Simulation summary

actinium(III) oxide (P-3m1), under 12 GPa | PBEsol | calculated direct gap E_g,dir 3.753 eV
TeO2 (C2), +3% biaxial strain in the (100) plane, other dimensions held | HSE06 | calculated band gap 4.4 eV; vs measured: unstrained TeO2 (amorphous): optical gap 3.79 eV (bulk glass)
Ge1 Si6 Sn3 (R3m) | PET-MAD-S 1.6+D3(BJ) (machine-learned potential) | Voigt–Reuss–Hill shear modulus 36.47 GPa | Young's modulus (Voigt–Reuss–Hill average) 92.05 GPa | elastic stiffness coefficient c11 115.3 GPa | elastic stiffness coefficient c12 39.47 GPa | elastic stiffness coefficient c13 34.19 GPa | elastic stiffness coefficient c33 134.5 GPa
Au2 In1 Sn1 (I-4m2) | PBEsol | cell volume per atom 20 Å³/atom
Ge1 Mo2 Si7 W2 (I4mm) | PBEsol | cell volume per atom 14 Å³/atom
Cl6 Cr1 Cs1 Na1 (P312) | HSE12s | largest single-site spin moment (m_max) 2.960 μB
Cs2HgPbSe4 (I-4) | r2SCAN | formation enthalpy -0.8 eV/atom
Al1 Ga2 Y4 (R-3m) | r2SCAN | formation enthalpy -0.5 eV/atom